Calculated properties

zincblende SiGe, (B<sub>Si</sub> + V<sub>Si</sub>) complex, an ordered alloy, in its lowest form at each charge / HSE (remark: not checked against measurements) / Ω<sub>rel</sub> at q = 0 -24.4 Å^3 / lowest (most negative or least positive) strain derivative of the formation energy among defect orientations, (001) biaxial tension, q = 0 149 meV/% / upper bound over defect orientations of the formation energy change per unit tensile biaxial strain in the (001) plane, defect charge 0 203 meV/% / strain derivative of the defect formation energy for uniaxial stress along [110] (tensile strain positive), charge state 0, minimum over defect orientations 39 meV/% / highest slope of formation energy vs. tensile strain among defect orientations, uniaxial stress along [110], charge 0 156 meV/%
α-cristobalite SiO2(101) with 4.9 single silanols per nm², gain peak (mostly the O-H stretch of weakly hydrogen-bonded OH bonded to Si; the lower in wavenumber of 2 such) in the infrared difference spectrum (after less before, reacting groups only, field normal to the surface, 20 cm-1 line width) of the step O-H* + SiMe3Cl → O-SiMe2Cl* + CH4, 1.6 nm² cell / r²SCAN+rVV10 (remark: not checked against measurements; the product may have lower forms) / increase in I<sub>IR</sub> per cell, reported as one line of the same peak amplitude 55 km/mol
metal-insulator-metal stack (amorphous Al<sub>2</sub>O<sub>3</sub>, TaN(001) electrodes, O excess of 4.8 atoms/nm²), N atom (bonded to 5 Ta at 2.07 to 2.34 Å; 2.3 Å from the defect's centre; 4.0 Å into the electrode from the electrode's outer plane) at interstitial O (3.3 Å into the electrode from the electrode's outer plane) in a stack / r²SCAN ΔSCF (remark: atoms' shifts narrowly missed their lab check; one small model of the interface; the stack has a lower, rebuilt form; includes a wider rearrangement of the stack) / N 1s core-level binding energy referenced to E<sub>F</sub> and calibrated against one experimental peak 397.07 eV / N 1s core-electron binding energy (CEBE) minus its mean inside the electrode without the defect -1.08 eV
ZrN in Fm-3m / RPBE on rescaled r²SCAN geometries (remark: not checked against measurements) / ballistic conductance per cross-sectional area of the bulk crystal for [011] transport at room temperature 1.11 ×10¹⁵ S/m²